[DFT (PBEsol)] ZnNi3O4 (zinc nickel oxide) (Pm-3n): average DOS within approximately ±0.4 eV of the Fermi level = 0.328 states/eV per atom
[mTASK] Cr4SbP7 (P1), at 10 GPa: average DOS within approximately ±0.4 eV of the Fermi level = 0.287 states/eV per atom
[DFT-LDA] BaTiRuO6 (P-31m), at 4.5 GPa: average DOS within approximately ±0.4 eV of the Fermi level = 0.713 states/eV per atom
[rev-vdW-DF2] Mo3PtS7Te (Pm), +2.4% uniaxial strain along [100], other dimensions held (remark: doubtful: the average over energy may be far from the value at the Fermi level itself, and can even change the other way): average DOS within approximately ±0.4 eV of the Fermi level = 0.176 states/eV per atom
[hybrid DFT (HSE06)] Bi2Sc6SbTe3 (C2/m): average DOS within approximately ±0.4 eV of the Fermi level = 0.450 states/eV per atom
[HSE06+D3(BJ)] W4Te7S (Pm), -1.5% biaxial strain in the (001) plane: average DOS within approximately ±0.4 eV of the Fermi level = 0.129 states/eV per atom
[DFT (PBEsol)] V10MnCuSi4 (I-42m), at 10 GPa: average DOS within approximately ±0.4 eV of the Fermi level = 0.719 states/eV per atom
[DFT (PBEsol)] Ni2Cu7Sn3 (Imm2): average DOS within approximately ±0.4 eV of the Fermi level = 0.361 states/eV per atom